DFT results

r2SCAN+rVV10 run on Cu1 Ni4 Sc1 (space group #216), neutral antisite Sc on the Cu sublattice, 24-atom cell, from the pure elements (remark: doubtful: it includes the strain energy of another functional's geometry) finished: energy of formation = -1.70 eV
HISS run on YVO4 (space group I41/amd), Lu substituting for Y, 1 in 6 finished: computed max. energy gap near E_F = 5.309 eV, computed HOMO-LUMO gap = 5.309 eV; vs experiment: undoped YVO4 (I41/amd): optical gap = 4.0 eV (approximate absorption edge)
rVV10 run on S1 Se7 Sn3 Ta1 (space group #6), isolated sheet, 1 layer finished: density of states within about 0.2 eV of the Fermi energy = 0.164 states/eV per atom
HSE06 hybrid DFT run on Ag1 Ir1 La2 (space group #166), (10-10) facet, 12.1 Å film finished: density of states within about 0.2 eV of the Fermi energy = 0.575 states/eV per atom
r2SCAN meta-GGA run on Sc4Sb2PS (space group P2/m), neutral S-on-P antisite, 32-atom cell finished: density of states within about 0.4 eV of the Fermi energy = 0.370 states/eV per atom
DFT (PBEsol) run on GaAlN2 (space group Cm), neutral Ga-on-Al antisite (site 2 of 3), 36-atom cell finished: computed max. energy gap near E_F = 2.848 eV, computed HOMO-LUMO gap = 2.848 eV
HLE17 run on SrYPb6 (space group Fm-3m) finished: density of states within about 0.4 eV of the Fermi energy = 0.488 states/eV per atom
DFT (PBEsol) run on Cr1 N2 (space group #187), (11-20) facet, 5.4 Å film finished: E_vac − E_F = 3.55 eV
DFT (PBEsol) run on L12 MgPt3, (311) facet, 10.6 Å film finished: E_vac − E_F = 4.73 eV
HSE06 hybrid DFT run on marcasite FeS2 (space group #58) finished: computed E_g^dir = 2.790 eV
DFT (PBEsol) run on Ti5In6 (space group C2/m), V substituting for Ti (site 2 of 3), 1 in 15 finished: substitution energy = 0.83 eV
PBEsol+D3(BJ) run on Ca4Ga2Al (space group R-3m) finished: density of states within about 0.4 eV of the Fermi energy = 0.641 states/eV per atom